First-principles data

Cu₃Fe₃O₈ (R3̄m) by DFT-r2SCAN → atomic volume 10 Å3/atom
Mn₂Ni₄SnSb (R3̄m) by DFT-r2SCAN → atomic volume 14 Å3/atom